DFT results

compound & system & functional & remark & E_mix (reference: WTe2 and WS2 sheets of the same type) [meV atom⁻¹] \\
\hline
S4Te2W3 & nanosheet & PBEsol+SOC & doubtful: it includes the strain energy of another functional's geometry & 6.468 \\
ordered WTe0.25S1.75 & nanosheet & DFT-PBEsol & - & -8.201 \\